Simulation summary

Task: estimate the r2SCAN meta-GGA result for V_Ta× in 1:2 ordered perovskite Ta₂MgBa₃O₉.
Answer: vacancy-induced change in total magnetic moment 1 Bohr magnetons

Q: What does r2SCAN meta-GGA give for V_O× in Zr₆O₁₁ [Pmm2, orthorhombic]?
A: The vacancy-induced change in total magnetic moment is 0.00 Bohr magnetons.

Q: What does r2SCAN+U give for V_Ni× in Ni₄MgO₈ [R-3m, rhombohedral]?
A: The vacancy-induced change in total magnetic moment is 0.00 Bohr magnetons.

Q: What does r2SCAN+rVV10 give for V_Cu× in AlCdCuTe₃ [C222₁, orthorhombic]?
A: The vacancy-induced change in total magnetic moment is 0.00 Bohr magnetons.

Task: estimate the r2SCAN meta-GGA result for V_Se× in Sc₅CuSe₄ [I4/m, tetragonal].
Answer: vacancy-induced change in total magnetic moment 0.00 Bohr magnetons

Q: What does r2SCAN meta-GGA give for a neutral O vacancy in B-Nb2O5 [C2/c]?
A: The vacancy-induced change in total magnetic moment is 0.54 Bohr magnetons.

Q: What does r2SCAN meta-GGA give for V_Sn× in Sn₃Pd [Cmce, orthorhombic]?
A: The vacancy-induced change in total magnetic moment is 0.00 Bohr magnetons.

Q: What does r2SCAN meta-GGA give for a neutral N vacancy in BaHf4N6 [P21/m]?
A: The vacancy-induced change in total magnetic moment is 0.00 Bohr magnetons.

Task: estimate the r2SCAN+rVV10 result for V_Te× in Ga₃InTe₄ [P6₃mc, hexagonal].
Answer: vacancy-induced change in total magnetic moment 0.00 Bohr magnetons

Task: estimate the r2SCAN+rVV10 result for V_Te× in CuBiTe₂ [Pnma, orthorhombic].
Answer: vacancy-induced change in total magnetic moment 0.00 Bohr magnetons

Task: estimate the r2SCAN+rVV10 result for V_N× in InBa₃N [C2/m, monoclinic].
Answer: vacancy-induced change in total magnetic moment 0.46 Bohr magnetons

Task: estimate the r2SCAN+U result for V_O× in MnSrP₂O₇ [P2₁/c, monoclinic].
Answer: vacancy-induced change in total magnetic moment 0.00 Bohr magnetons